First-principles data

r2SCAN+rVV10 predicts that the sodium strontium cadmium antimonide NaSr$_{2}$Cd$_{2}$Sb$_{3}$ [Pnma] has an electron mass (along b) of 0.13 m_e, an electron mass (along c) of 0.53 m_e and an electron mass (along a) of 0.82 m_e.

DFT-r2SCAN predicts that the cesium europium oxide CsEuO$_{2}$ [P6$_{3}$/mmc] has an electron mass (in the ab plane) of 4.1 m_e and an electron mass (along c) of 5.1 m_e.

DFT-r2SCAN predicts that UO2Br2 [Pnma] has an electron mass (along b) of 11 m_e.

DFT-r2SCAN gives Ca$_{2}$PF [Pmmn] an electron mass (along a) of 0.23 m_e, an electron mass (along b) of 0.31 m_e and an electron mass (along c) of 5.4 m_e.

r2SCAN+rVV10 predicts that NaC3H2O3N3·H2O [P-1] has an electron mass (along a) of 2.7 m_e and an electron mass (normal to the ab plane) of 12 m_e.

DFT-r2SCAN predicts that the cerium yttrium neptunium oxide CeY$_{2}$NpO$_{8}$ [Pmmm] has an electron mass (along a) of 3.2 m_e, an electron mass (along b) of 4.1 m_e and an electron mass (along c) of 13 m_e.

r2SCAN+U predicts that cobaltic sulfate [Pbcn] has an electron mass (along c) of 7.9 m_e and an electron mass (along a) of 9.8 m_e.

DFT-r2SCAN gives the actinium chromium plutonium oxide AcCrPuO$_{6}$ [P$\bar{3}$1c] an electron mass (in the ab plane) of 48 m_e and an electron mass (along c) of 43 m_e.

r2SCAN+rVV10 gives ordered Cd$_{0.5}$Zn$_{0.5}$Te$_{0.5}$Se$_{0.5}$ [P3m1] an electron mass (in the ab plane) of 0.10 m_e and an electron mass (along c) of 0.13 m_e.

r2SCAN+rVV10 predicts that C19H17ClO2 [P-1] has an electron mass (at 9° from the normal to the ac plane) of 3.4 m_e, an electron mass (at 9° from a) of 13 m_e and an electron mass (at 5° from c) of 22 m_e.

DFT-r2SCAN predicts that PaNH$_{2}$ [Pmmn] has an electron mass (along b) of 0.83 m_e, an electron mass (along c) of 3.6 m_e and an electron mass (along a) of 9.8 m_e.

DFT-r2SCAN gives Dy$_{3}$SbO$_{3}$ [C2/m] an electron mass (at 4° from [101]) of 1.6 m_e, an electron mass (along b) of 2.5 m_e and an electron mass (at 3° from [10−1]) of 9.3 m_e.

r2SCAN+rVV10 predicts that PbInClF$_{2}$ [P2$_{1}$/m] has an electron mass (along b) of 0.67 m_e, an electron mass (at 5° from a) of 1.1 m_e and an electron mass (at 5° from the normal to the ab plane) of 2.5 m_e.

r2SCAN+rVV10 predicts that platinum(IV) sulfate [P2$_{1}$/c] has an electron mass (at 3° from [10−1]) of 10 m_e, an electron mass (along b) of 14 m_e and an electron mass (at 5° from [101]) of 23 m_e.

r2SCAN+rVV10 gives C$_{12}$H$_{16}$K$_{2}$N$_{12}$O$_{16}$Zn [C2/m] an electron mass (at 9° from [10−1]) of 1.4 m_e, an electron mass (at 24° from [101]) of 7.6 m_e and an electron mass (along b) of 27 m_e.

r2SCAN+rVV10 predicts that the sodium lithium scandium bromide Na$_{2}$LiScBr$_{6}$ [R3] has an electron mass (in the ab plane) of 9.0 m_e and an electron mass (along c) of 15 m_e.

DFT-r2SCAN gives the iridium antimonide IrSb$_{2}$ [P2$_{1}$/c] an electron mass (at 13° from the normal to the bc plane) of 0.40 m_e, an electron mass (at 13° from c) of 1.3 m_e and an electron mass (along b) of 1.5 m_e.

DFT-r2SCAN predicts that YInO3 [P63/mmc] has an electron mass (in the ab plane) of 0.36 m_e and an electron mass (along c) of 0.38 m_e.

r2SCAN+rVV10 gives Ag(C4H4N2)(NO2) [C2/c] an electron mass (at 2° from a) of 1.2 m_e, an electron mass (along b) of 1.8 m_e and an electron mass (at 2° from the normal to the ab plane) of 1.9 m_e.

DFT-r2SCAN gives indium(III) arsenate [Pnma] an electron mass (along a) of 0.31 m_e, an electron mass (along c) of 0.34 m_e and an electron mass (along b) of 0.37 m_e.

r2SCAN+rVV10 gives Cu$_{3}$O$_{2}$Cl$_{2}$ [P$\bar{1}$] an electron mass (at 9° from [1−1−1]) of 1.5 m_e, an electron mass (at 14° from [110]) of 2.0 m_e and an electron mass (at 5° from [101]) of 3.3 m_e.

DFT-r2SCAN gives NdTbCu$_{2}$O$_{2}$Se$_{2}$ [P4mm] an electron mass (in the ab plane) of 0.26 m_e and an electron mass (along c) of 0.42 m_e.

DFT-r2SCAN gives ordered Rb$_{0.75}$Na$_{0.25}$F [I4/mmm] an electron mass (in the ab plane) of 0.51 m_e and an electron mass (along c) of 0.50 m_e.

DFT-r2SCAN gives BaMnAsF [P4/nmm] an electron mass (in the ab plane) of 2.0 m_e and an electron mass (along c) of 10 m_e.